Simulation summary

Mg$_{3}$RuP$_{2}$ [#224] by PBE -> magnetic moment per atom 0.00 μ_B/atom
orthorhombic LiMgN by r2SCAN+rVV10 -> crystallographic density D$_{x}$ 2.44 g/cc, energy relative to competing phases -64 meV/atom, atomization energy per atom 3.55 eV atom⁻¹; vs expt.: LiMgN (antifluorite type): density 2.41 g/cm³